With PBEsol, we obtain for monoclinic Nb2 Pd1 Si4 Ti1 in Pm an average volume per atom of 14.8 Å3/atom.
Calculations on rhombohedral B2 Hg1 O6 Sr2 in R3̄m (biaxially strained by -3% in the (0001) plane) with r2SCAN (remark: doubtful) yield a hole effective mass (harmonic mean over directions) of 1.224 m_0.
With LDA, we obtain for tetragonal B1 In1 N2 in P4̄m2 (uniaxial [110] strain of +0.5%) an average volume per atom of 9.8 Å3/atom.
With LDA, we obtain for cubic Fe1 Hf1 La2 S6 in Fm3̄m (remark: doubtful: the gap is so narrow that the bands may be crossed or inverted) a calculated direct gap E_g,dir of 0.587 eV.
Calculations on trigonal ordered Cd₀.₅Zn₀.₅S in P3m1 (uniaxial [0001] strain of -2.4%) with PET-OMat-S (machine-learned potential) yield a total energy per atom referenced to zero strain of 3.744 meV per atom and a uniaxial stress (tension positive) of -2.117 GPa.
Calculations on hexagonal Nb5 P6 in P6₃/mcm with PBE yield a ΔH_f of -0.71 eV atom⁻¹.
With WC, we obtain for a nanosheet of Sb2 Se1 Te2 (both in-plane lattice constants changed by +0.8%) (remark: doubtful) a conduction band minimum below the vacuum level of 4.28 eV.
Calculations on Ga6AlInP8 in Pm with GLLB-SC yield an effective mass of electrons of 0.17 m_0.